Computed values

[PBEsol with a finer k-mesh on r2SCAN+rVV10 geometries] orthorhombic (Pca2_1) Hf0.5Zr0.5O2(001) ferroelectric capacitor with O-terminated IrO2(100) electrodes at zero bias, 8 cation planes thick, ordered alloy, rutile IrO2 strained to fit the film, abrupt single-domain model, polarization counted from cubic fluorite, with 1/2 O added and 1/2 H added for each outermost cation at its top interface, polarized toward the top interface (remark: not checked against measurements; the reference film became distorted at an interface; includes any change in the interface's reconstruction): energy of OH addition to the stoichiometric interface with respect to O2 and H2 at 0 K, uncorrected = -2.31 eV per OH added